DFT results

| compound | symmetry | case | functional | surface energy per unit area [J/m²] |
|---|---|---|---|---|
| NiCuAl2 | Fm-3m | (110) surface, 8.2 Å film | GGA-PBEsol | 1.48 |